Q: What does r²SCAN give for MgNdPtGe₂ in I4̄m2?
A: The mean atomic volume is 19.5 Å^3/atom.

Task: estimate the r²SCAN result for AgHg₂InTe₄ in I4̄2m.
Answer: highest Γ-point phonon frequency of the simulation cell 160.6 cm^-1